LuAlSi2O7 [#5] was studied in AM05, where its ΔH_mix relative to Lu2Si2O7 (C2/m) and Al2Si2O7 (C2/m) equals 5.465 meV per atom.